formula, system, method, remark, segregation energy from the same defect in bulk NiAl (negative if bound) [eV]
diffusion of the interstitial O along the Σ5 (310)[001] symmetric tilt grain boundary in CsCl-type NiAl, -, RPBE, not checked against measurements, -1.91
diffusion of the Ni self-interstitial along the coincidence interface of NiAl(110) with bcc Ta(110), "matched at 2:3 surface cells, rotated by 0°, Ta strained by 0.1% and 0.1%", r2SCAN meta-GGA, this method missed its lab check; an idealized interface, -3.14
diffusion of the Al self-interstitial along the coincidence interface of NiAl(110) with Ru(0001), "matched at 8:15 surface cells, rotated by 30°, Ru strained by -0.2% and -2.2%", DFT (PBEsol), "the same calculation in r2SCAN missed its lab check; an idealized interface; the defect's lowest form includes an antisite, and might come apart", -3.03